{"compound": "RuCp2 adsorbed on GaN(10-10), with one NH2 on each top Ga and one H on each top N", "system": "coverage 1.01 per nm², intact", "method": "r2SCAN+rVV10", "adsorbate charge state from Bader charge analysis (net charge, electron gain negative) [e]": -0.01, "adsorbate-induced shift of the vacuum level [eV]": -0.15}